First-principles data

Calculations on a top Cu atom (originally bonded to 3 O) carrying 1 hfac (the surface has 1 H on its O atoms) on bare CuO(111) (1.39 nm² cell) with r2SCAN+rVV10 (remark: r2SCAN+rVV10 distorts this crystal's cell) yield a Bader charge q of the copper atom of 1.14 e, a combined Bader charge of the ligands of -0.79 e, a displacement of the Cu atom toward the vacuum of 0.12 Å, a shortest bond distance from the Cu atom to the surface of 1.91 Å and a remaining back-bond count of the Cu atom to the surface of 3. With transition-state theory on optB88-vdW//r2SCAN+rVV10, we obtain for tricarbonyl(cycloheptatriene)molybdenum adsorbed on a full inhibitor layer of bis(dimethylamino)dimethylsilane (bound by SiMe2(NMe2)2 → SiC4H12N* + C2H6N*; 1.3 per nm²) on bare W(110) slab (in-plane cell area 1.48 nm²) (remark: not checked against measurements; it binds more strongly between the inhibitors; with estimated vibrations) an Arrhenius activation energy E$_{a}$,des for desorption of the intact molecule, T = 250 °C of 0.62 eV, a 150 °C rate constant for desorption as the intact molecule, as log10(k/s⁻¹) of 10.5, a 250 °C rate constant for desorption as the intact molecule, as log10(k/s⁻¹) of 12.0 and a 350 °C rate constant for desorption as the intact molecule, as log10(k/s⁻¹) of 12.9. Calculations on the Re-Al compound Re$_{2}$Al (I4/mmm) (Al-rich by 0.2 at.%) with PBEsol + dilute-defect thermodynamics (remark: the same calculation in r2SCAN missed its lab check on diffusion in compounds; a lower path may exist) yield an effective activation energy for divacancy-mediated diffusion in the basal plane at 300 °C (formation + migration) of 8.24 eV, an effective activation energy of diffusion perpendicular to the c axis at 300 °C, Al interstitial mechanism, formation and migration included of 6.62 eV and an effective activation energy of diffusion perpendicular to the c axis at 300 °C, Re interstitial mechanism, formation and migration included of 9.44 eV. Calculations on H_i defect in amorphous In-Ga-Zn oxide, cation ratio In:Ga:Zn = 1:4:1 (q = -1, H–Zn = 1.64 Å, H–Ga = 1.83 Å, nearest O at 2.48 Å from H) with r²SCAN (remark: a learned potential made the glass; this method's wavenumbers just missed their lab check) yield a maximum harmonic vibrational wavenumber of H of 1567 cm-1 and a Bader charge on H of -0.48 e. Calculations on the N-vacancy pair (N$_\text{As}$–V$_\text{As}$) in cubic GaAs (lowest-energy configuration for each charge state) with HSE yield a Fermi level above E$_{V}$ at which the stable charge state changes between +3 and +1, for a hydrostatic volume change of -1.5% of 0.011 eV, a Fermi level above E$_{V}$ at which the stable charge state changes between +3 and +1, for a hydrostatic volume change of +1.5% of 0.224 eV, an ε(+3/+1) − E$_{VBM}$ at +2% (001) biaxial strain, lowest-energy orientation of 0.117 eV and a defect level E(+3/+1) − E$_{v}$ in the most stable orientation, uniaxially stressed along [110] to +1% strain of 0.120 eV. Calculations on the gas-phase reaction [ZnH(NH2)]2 → 2 ZnH(NH2) with CCSD(T)//PBE0-D3(BJ) (remark: not checked against measurements) yield a dissociation enthalpy at 298 K of 146.0 kJ mol⁻¹. Calculations on the gas-phase reaction Rh(CO)4 → Rh(CO)3 + CO with a collision-limit estimate on r2SCAN-D4//PBE0-D3(BJ) (remark: not checked against measurements) yield an upper bound on log10(k∞/s⁻¹) at 200 °C of 5.5, an upper bound on log10(k∞/s⁻¹) at 300 °C of 7.8 and an upper bound on log10(k∞/s⁻¹) at 400 °C of 9.3. Calculations on F at an interstitial site in anatase TiO$_{2}$ (dopant-favourable growth limit, μ_F − μ_F(elemental) = -2.7 eV) with r2SCAN with HSE06 band edges (remark: a lower state may be missing; the guest may have taken a host atom's site; not checked against measurements) yield a defect formation energy at the valence band maximum (q = +2) of -0.59 eV, a defect formation energy at the valence band maximum (q = +1) of 0.14 eV and an E$_{form}$ (E$_{F}$ at midgap) of 1.95 eV. With ωB97M-V without VV10//ωB97X-D3(BJ), we obtain for gaseous C2H5I (name: iodoethane) an electric dipole moment of 1.98 D. Calculations on the reaction Zr* + 4 F* + CO(g) → Zr vacancy + ZrF4(CO)(g) at a top Zr atom (originally bonded to 6 F) on β-ZrF$_{4}$ (100) facet (1.54 nm² slab cell) with r2SCAN+rVV10 (remark: not checked against measurements) yield an overall reaction energy per atom removed of 3.11 eV. With ωB97X-D3(BJ), we obtain for the reactant complex of the gas-phase abstraction Ti(N(CH3)2)4 + H → Ti(CH3NCH2)(N(CH3)2)3 + H2 (S = 1/2) a sum of atomic spin populations over the first reactant of 0.80. With r2SCAN+rVV10, we obtain for Hf$_{0.5}$Zr$_{0.5}$O$_{2}$:Sb (Pca2₁, 6.25% cation-site substitution, 1.56% of O sites vacant for charge balance) (0 GPa, one Hf$_{15}$Zr$_{15}$Sb$_{2}$O$_{63}$ quasirandom supercell, spatially uniform +P to −P switching, cross-plane oxygen motion through Pbcm) a mean distance moved by the anions relative to the cations of 0.710 Å and a Z* of an anion averaged over its travel of -2.09 e. Calculations on GaN (gallium nitride) (P6$_{3}$mc) (wurtzite phase, under uniaxial tensile stress in the [10$\bar{1}$1] direction) with r²SCAN yield a strain energy at 1% tensile strain of 0.9 meV per atom, a strain energy at 2.5% tensile strain of 5.7 meV per atom, a strain energy at 5% tensile strain of 22.7 meV per atom, a strain energy at 7.5% tensile strain of 50.7 meV per atom, a strain energy at 10% tensile strain of 88.6 meV per atom and a strain energy at 12.5% tensile strain of 135.4 meV per atom. Calculations on the reaction HCOOH → O2CH* + H* (by O-H scission) on amorphous Al$_{2}$O$_{3}$ with 7.2 OH/nm² (1.11 nm² slab cell, gas phase at 10 Pa) with transition-state theory on r2SCAN+rVV10 (remark: this method missed its lab check on sticking probabilities; includes a surface proton's move; one patch of a glass that a learned potential made; the product can fall back, so it assumes a further step that takes 1 s; the slab has a lower form; with estimated vibrations) yield a log10 of the net turnover frequency in s⁻¹ at 150 °C, neglecting competing reactions of 1.1, a log10 of the net turnover frequency in s⁻¹ at 250 °C, neglecting competing reactions of -0.2, a log10 of the net turnover frequency in s⁻¹ at 350 °C, neglecting competing reactions of -2.3 and a log10 of the net turnover frequency in s⁻¹ at 450 °C, neglecting competing reactions of -3.8. Calculations on an N vacancy near the interface of Si3N4 on the polar faces of GaN (4.0 Å into the amorphous Si3N4 from interface 2, the N face, (000-1), of GaN against Si3N4, at a site bonded to 3 Si) with r²SCAN (remark: one site in one model; a metastable level in HSE06; the defect moves or rebonds away from this site; the same calculation in HSE06 missed its lab check) yield an energy of the 0/-1 transition level relative to the valence-band edge of GaN of 1.94 eV. With HISS, we obtain for regular homopolar Si-Si bond near the Si$_{4}$O$_{5}$N$_{2}$/Si(001) interface (layer: amorphous Si$_{4}$O$_{5}$N$_{2}$, distance from interface 2: 0.1 Å, bonded atoms: 1 N + 3 Si) (remark: one site in one model; shallow levels aren't counted; a lower state of another sort isn't counted) an equilibrium charge state for any Fermi level position in the Si gap of 0.00 e. Calculations on the reaction [C5H9O2]* + HfCp(NMe2)3 → NMe2* + [C5H9O2]Hf(C5H5)(NMe2)2 (HfCp(NMe2)3 = (cyclopentadienyl)tris(dimethylamido)hafnium) at a full inhibitor layer of pivalic acid (bound by tBuCOOH + OH* → C5H9O2* + H2O; 2.8 per nm²), less one molecule per cell, on amorphous SiO$_{2}$ with 4.1 OH/nm² (in-plane cell area 1.45 nm²) with r2SCAN+rVV10 (remark: not checked against measurements; one patch of a glass that a learned potential made; the slab has a lower form) yield an energy of the adsorbed products relative to the separated reactants of -1.63 eV and an E(separated products) − E(separated reactants) of -0.59 eV. Calculations on gaseous ZrCl3(O2CH) (name: trichloro(formato)zirconium) with ωB97X-D3(BJ) yield a shortest distance from the central zirconium atom to a ligand chlorine atom of 2.318 Å, a longest Zr(center)–Cl(ligand) distance of 2.330 Å, a shortest distance from the central zirconium atom to a ligand oxygen atom of 2.170 Å, a longest Zr(center)–O(ligand) distance of 2.236 Å, a Cl-Zr-Cl bond angle (min.) of 103 deg and a θ$_{max}$(Cl–Zr–Cl) of 113 deg. With r²SCAN, we obtain for Ta on Al's site in Al (Fm-3m) (108-site supercell) a Bader charge on Ta of -1.00 e, a shortest tantalum-aluminum distance of 2.81 Å, an offset Δr(Ta) from the lattice site of 0.00 Å, a CN(Ta) of 12, an Ω$_{rel}$ of 1.5 Å3 and an isotropic part of the elastic dipole tensor of 0.8 eV. Calculations on one NO molecule in fluorinated silica glass (SiOF) at 7 at.% F (simulated as Si$_{36}$F$_{8}$O$_{68}$) (at the bottleneck of one cell, in a ring of 9 Si and 9 O atoms, centered 1.58 Å from the nearest atom of the unperturbed glass, shortest contact N–F 2.38 Å) with rev-vdW-DF2 on r2SCAN+rVV10 geometries (remark: not checked against measurements; the glass is a bond-switching model; the search can miss sites where the gas takes an electron or reacts; a lower path may be missing) yield an energy barrier for permeation from the gas phase to the highest saddle point on the most favourable path through the glass of 0.68 eV and a diffusion barrier (highest point on the lowest-barrier path through the glass, relative to the lowest-energy site) of 0.99 eV. With PBEsol + transition-state theory with r2SCAN vibrations, we obtain for the Li vacancy in Li-Al compound LiAl (Fd$\bar{3}$m) (remark: the same calculation in r2SCAN missed its lab check on diffusion in compounds; the barrier is too low for transition-state theory) a log10 of the defect diffusion coefficient in cm²/s at 300 °C of -3.6. With scalar-relativistic r2SCAN, we obtain for a single gas-phase pair of neutral Cl and Zn atoms (lowest-energy state found, separate α and β spatial orbitals) a difference between the numbers of majority- and minority-spin electrons at 0.5 Å of 1, a difference between the numbers of majority- and minority-spin electrons at 0.6 Å of 1, a difference between the numbers of majority- and minority-spin electrons at 0.7 Å of 1, a difference between the numbers of majority- and minority-spin electrons at 0.8 Å of 1, a difference between the numbers of majority- and minority-spin electrons at 0.9 Å of 1 and a difference between the numbers of majority- and minority-spin electrons at 1 Å of 1. Calculations on SiHCH3* → SiCH3* + H* on Ru/Si-terminated RuSi(110) with the CsCl structure with RPBE//rev-vdW-DF2 (remark: not checked against measurements) yield a reaction energy at infinite separation of the adsorbed species of 0.04 eV. With ωB97M-V//ωB97X-D3(BJ), we obtain for gaseous CrO2 (name: chromium dioxide) a multiplicity of the electronic ground state of 3. Calculations on a Zn atom (bonded to 4 O at 1.90 to 2.05 Å) in a-In–Ga–Zn–O with cation ratio In:Ga:Zn = 1:1:2 (non-defective cell, melt-quench realization 3) with r2SCAN with semicore states (remark: such values missed their lab check; a learned potential made the glass) yield a ⁶⁷Zn quadrupole coupling C_Q (eQV_zz/h) of -18.8 MHz. With optB86b-vdW, we obtain for a bilayer of α-In2Se3 (fourfold side down) on α-In2Se3 (fourfold side up) midway between AcBbA BcCaB and AcBbA CaAbC stacking (out-of-plane pressure of 8 GPa, stacking labeled bottom to top, anions in uppercase) (remark: not checked against measurements; a layer's own planes slip at some shifts, so it may keep its form only by symmetry; the stacking is a saddle in r2SCAN+rVV10 once the layers' own planes may shear; sensitive to the choice of valence shells) an energy (enthalpy) relative to AcBbA BcCaB stacking of 88.67 meV per unit cell and a spacing of the atomic planes bounding the van der Waals gap of 2.452 Å. With ωB97M-V/C-PCM//B3LYP-D4, we obtain for the acid-hydrolytic rupture of the Si–N linkage of Si(NH$_{2}$)$_{2}$(OH)-NHSiH$_{3}$ (a molecular model of silicon nitride) by H$_{3}$O⁺ in aqueous media (no further explicit waters, etchant at 1 mol/L, associative path) (remark: this method missed its lab check; probably overstates the barrier, as another protonated group would leave first; with so few waters the separated reactants lie too high, so the etchant seems too reactive; ωB97M-V's Si-N barriers are far below those from measured etch rates) a Gibbs free energy of activation ΔG‡ at 25 °C for the greatest climb from the reactants or any previously reached minimum of 119.6 kJ mol⁻¹ and a log10(k$_{Eyring}$/s⁻¹) per bond at 25 °C with 1 mol/L etchant of -8.2. Calculations on an isolated pair of neutral K and Fe atoms (lowest electronic state found, relative to the separate atoms) with scalar-relativistic LDA (remark: not checked against measurements) yield an interaction potential at an internuclear distance of 1.1 Å of 39.38 eV, an interaction potential at an internuclear distance of 1.2 Å of 24.42 eV, an interaction potential at an internuclear distance of 1.3 Å of 14.79 eV, an interaction potential at an internuclear distance of 1.4 Å of 8.707 eV, an interaction potential at an internuclear distance of 1.5 Å of 5.001 eV and an interaction potential at an internuclear distance of 1.6 Å of 2.847 eV. With HSE06-D3//r2SCAN+rVV10, we obtain for Ti(OiPr)4 adsorbed on hydroxylated monoclinic HfO2(-111), with 2.3 terminal OH and 2.3 bridging OH per nm² (coverage 0.57 per nm², intact) (remark: not checked against measurements) an adsorbate binding energy E$_{b}$ (more negative = stronger binding) of -3.44 eV. Calculations on the reaction Rh(Me-amd)(CO)2(g) + 3 SiH2Cl2(g) → RhSi(s) + 2 SiHCl3(g) + CH3NCCH2(g) + HCN(g) + 2 CO(g) + 7/2 H2(g) (Me-amd: N,N'-dimethylacetamidinate) with RPBE//rev-vdW-DF2 (remark: this method missed its lab check, putting depositions too far uphill) yield a reaction energy without zero-point or thermal corrections of 2.60 eV, a reaction free energy ΔG(T = 200 °C, p$_{i}$ = 1 bar for each gas) of -1.43 eV, a reaction free energy ΔG(T = 300 °C, p$_{i}$ = 1 bar for each gas) of -2.13 eV and a reaction free energy ΔG(T = 400 °C, p$_{i}$ = 1 bar for each gas) of -2.84 eV. Calculations on the gas-phase dissociative electron attachment e⁻ + Me2NNH2 → NMe2⁻ + NH2 (parent molecule: 1,1-dimethylhydrazine) with CCSD(T)//ωB97X-D3(BJ) (remark: not checked against measurements) yield a thermochemical threshold E$_{th}$(0 K) of 2.07 eV. With r2SCAN on r2SCAN+rVV10 geometries, we obtain for a surface Ru atom (bonded to 9 Ru, and to O of the adsorbate; level with the adsorbate-free surface's top heavy atom) beside reacted MoOCl4 (split into ClMoO (on Ru) and 3 × Cl (on Ru)) on bare Ru(0001) (coverage 0.99 per nm²) (remark: other products may be lower) a ground-state Bader charge of Ru of 0.19 e and a q$_{Bader}$(Ru) with the core hole (hole charge included) of -0.12 e.